| crystal | case | method | remark | ¹¹⁵In NQCC (C_Q) [MHz] |
|---|---|---|---|---|
| amorphous InGaZnO4 | In atom (bonded to 5 O; to 6 O without the defect; 2.22 Å from the defect) at an O vacancy (charge +2; the missing O was bonded to 3 In and 1 Ga; nearest metals In at 2.2 Å, Ga at 2.2 Å, In at 2.4 Å, In at 2.9 Å and Zn at 3.5 Å) | LAK on r²SCAN geometries | such values missed their lab check, which had only other elements; a learned potential made the glass | 182 |